Calculated properties

Within r2SCAN+rVV10, a slab model of the orthorhombic Pca21 Hf0.5Zr0.5O2 (011) surface (free-standing, 8 cation layers) (polar axis c, Hf and Zr in alternate planes, 1×2 cell, with 1 × (OH⁻ added on the positive face and H⁺ added on the negative face) per 75 Å² cell) (remark: not checked against measurements; includes the effect of the field from its faces' net charge) is found to have a slab energy in excess of the bulk crystal and free H2O at 0 K, divided by the total area of both surfaces of 1.696 J/m² and an E_rel w.r.t. monoclinic P21/c bulk and H2O(g) at 0 K of 534.5 meV per cation. Within r2SCAN on r2SCAN+rVV10 geometries, a free-standing (100) film of 8 cation layers cut from tetragonal (P42/nmc) HfO2 (indexed on a 3.6 × 3.6 × 5.2 Å cell, at +3% biaxial strain, bare) (remark: not checked against measurements; the film left that phase as it relaxed, and what it became depends on the search) is found to have a (E_slab − N·E_bulk)/(2A), with E_bulk at the same strain as the slab of 1.353 J/m², an E_rel (ref. bulk m-phase, P21/c, at zero strain) of 598.0 meV per cation and an abs(E_vac(top face) − E_vac(bottom face)) of 0.00 eV. a free-standing (011) film of 12 cation layers cut from non-polar orthorhombic (Pbcn) ZrO2 (indexed on a 5.0 × 5.6 × 5.2 Å cell, bare) was studied in r2SCAN on r2SCAN+rVV10 geometries (remark: not checked against measurements; the Pbcn crystal isn't quite a minimum; the film left that phase as it relaxed, and what it became depends on the search), where its surface excess energy per unit area relative to the parent crystal, averaged over both sides equals 1.566 J/m², its relative energy with the bulk monoclinic (P21/c) phase set to zero equals 439.0 meV per cation and its abs(E_vac(top face) − E_vac(bottom face)) equals 0.01 eV.